compound; space group; method; result
Mn(N₂H₅)Cl₃·2H₂O; P2₁/c, No. 14; r2SCAN+U+rVV10; "density of states effective mass for electrons 0.60 m_e; CB effective density of states at 300 K 1.2e+19 per cm³; gap to the next-higher conduction band in the same spin channel 0.26 eV; effective hole mass for density of states calculations 25 m_e; hole effective density of states (Nv) at 300 K 3.2e+21 per cm³; separation of the two highest valence bands in the VBM spin channel 0.00 eV"
CsSi2BO6; I41/acd; r2SCAN; "density of states effective mass for electrons 0.47 m_e; CB effective density of states at 300 K 8.1e+18 per cm³; energy offset of the second conduction band from the first 1.32 eV; effective mass (holes) 4.9 m_e; effective hole mass for density of states calculations 3.5 m_e; hole effective density of states (Nv) at 300 K 1.7e+20 per cm³"